| Compound | System | Theory | Remark | Result |
|---|---|---|---|---|
| amorphous oxide with a metal composition of In:Ga:Zn = 3:1:1 | O atom (of a hydroxyl; neighbours Zn at 2.10 Å (which has 5 O), In at 2.21 Å (4 O), In at 2.30 Å (6 O); H at 0.968 Å; 0.97 Å from the defect) at interstitial H (charge -1; as a hydroxyl; nearest metals Zn at 2.4 Å, Zn at 2.7 Å, In at 2.7 Å, In at 2.9 Å and In at 2.9 Å) | HSE06 on r2SCAN geometries | such values missed their lab check; a learned potential made the glass; metals trap two of the electrons, and in HSE06 such forms are almost never as stable as charge +1; includes a lasting rearrangement of the glass | C_Q(¹⁷O) -6.31 MHz; η_Q 0.30 |
| a-InGaO (In:Ga = 3:1) | O atom (of a hydroxyl; neighbours Ga at 2.11 Å (which has 6 O), In at 2.27 Å (6 O), In at 2.57 Å (6 O); H at 0.974 Å; 0.97 Å from the defect) at interstitial H (charge +1; as a hydroxyl; nearest metals Ga at 2.4 Å, In at 2.6 Å, In at 2.7 Å, In at 2.8 Å and In at 3.1 Å) | r2SCAN meta-GGA | such values missed their lab check; a learned potential made the glass | C_Q(¹⁷O) -5.85 MHz; η_Q 0.31 |
| a-InGaO (In:Ga = 1:1) | O atom (bonded to 3 In; 3.18 Å from the defect) at an O vacancy holding two H (charge +2; as one H on metal and a hydroxyl; the missing O was bonded to 2 In and 2 Ga; nearest metals Ga at 2.0 Å, In at 2.3 Å, Ga at 2.3 Å, In at 3.0 Å and In at 3.3 Å) | r2SCAN meta-GGA | such values missed their lab check; a learned potential made the glass; the sign means little, as η is near 1 | C_Q(¹⁷O) 3.11 MHz; η_Q 0.95 |
| a-InGaO (In:Ga = 1:2) | O atom (bonded to 1 In and 2 Ga; to 2 In and 2 Ga without the defect; 3.74 Å from the defect) at an O vacancy (charge 0; the missing O was bonded to 2 In and 1 Ga; nearest metals In at 1.8 Å, Ga at 1.8 Å, In at 2.5 Å, Ga at 3.6 Å and Ga at 3.6 Å) | r2SCAN meta-GGA | such values missed their lab check; a learned potential made the glass | C_Q(¹⁷O) 3.46 MHz; η_Q 0.83 |
| amorphous InGaZnO4 quenched at 3 K/ps | O atom (bonded to 2 In, 1 Ga and 1 Zn at 1.83 to 2.33 Å), quenched structure 6, no defects | r2SCAN meta-GGA | such values missed their lab check; a learned potential made the glass | C_Q(¹⁷O) -2.66 MHz; η_Q 0.50 |
| amorphous In-Ga-Zn oxide (In:Ga:Zn = 5:1:6) | O atom (of a hydroxyl; neighbours In at 2.24 Å (which has 6 O), In at 2.28 Å (6 O), In at 2.34 Å (6 O); H at 0.996 Å; 1.0 Å from the defect) at interstitial H (charge +1; as a hydroxyl; nearest metals Zn at 2.4 Å, In at 2.5 Å, In at 2.6 Å, In at 2.7 Å and In at 3.0 Å) | LAK on r2SCAN geometries | such values missed their lab check; a learned potential made the glass; the structure isn't a minimum in HSE06 | C_Q(¹⁷O) -5.11 MHz; η_Q 0.05 |
| a-InGaO (In:Ga = 1:5) | O atom (bonded to 3 Ga; 3.56 Å from the defect) at an O vacancy holding two H (charge +2; as one H on metal and a hydroxyl; the missing O was bonded to 3 Ga; nearest metals Ga at 1.9 Å, Ga at 1.9 Å, Ga at 3.1 Å, Ga at 3.8 Å and Ga at 3.9 Å) | HSE06 on r2SCAN geometries | such values missed their lab check; a learned potential made the glass | C_Q(¹⁷O) 6.46 MHz |
| a-GaZnO (Ga:Zn = 2:1) | O atom (bonded to 3 Ga at 1.87 to 1.93 Å) (the higher in coupling of 2 such), quenched structure 6, no defects | HSE06 on r2SCAN geometries | such values missed their lab check; a learned potential made the glass | C_Q(¹⁷O) 6.17 MHz |
| amorphous oxide with a metal composition of In:Ga:Zn = 3:2:1 | O atom (bonded to 1 In and 2 Ga; 2.40 Å from the defect) at an O vacancy holding one H (charge -1; as H on metal; the missing O was bonded to 1 In, 2 Ga and 1 Zn; nearest metals Ga at 1.8 Å, Ga at 2.2 Å, In at 2.5 Å, Ga at 3.0 Å and Zn at 3.2 Å) | r2SCAN meta-GGA | such values missed their lab check; a learned potential made the glass; it may ionize in a larger cell; metals trap two of the electrons, and in HSE06 such forms are almost never as stable as charge +1; includes a lasting rearrangement of the glass | C_Q(¹⁷O) 5.00 MHz; η_Q 0.82 |
| a-InZnO (In:Zn = 1:5) | O atom (bonded to 1 In and 3 Zn; 3.16 Å from the defect) at an O vacancy (charge +2; the missing O was bonded to 4 Zn; nearest metals Zn at 2.1 Å, Zn at 2.4 Å, Zn at 2.5 Å, Zn at 3.1 Å and Zn at 3.2 Å) | HSE06 on r2SCAN geometries | such values missed their lab check; a learned potential made the glass; includes a lasting rearrangement of the glass | C_Q(¹⁷O) 4.80 MHz |
| amorphous oxide with a metal composition of In:Ga:Zn = 2:3:1 | O atom (bonded to 1 In and 2 Ga; 2.59 Å from the defect) at interstitial H (charge -1; as H on metal; nearest metals In at 1.7 Å, In at 3.0 Å, Ga at 3.1 Å, Ga at 3.3 Å and Ga at 3.6 Å) | LAK on r2SCAN geometries | such values missed their lab check; a learned potential made the glass; usually not the lowest form at this charge | C_Q(¹⁷O) 5.44 MHz |
| amorphous oxide with a metal composition of In:Ga:Zn = 2:1:3 | O atom (bonded to 4 Zn at 1.92 to 2.05 Å), quenched structure 6, no defects | HSE06 on r2SCAN geometries | such values missed their lab check; a learned potential made the glass | C_Q(¹⁷O) 2.63 MHz |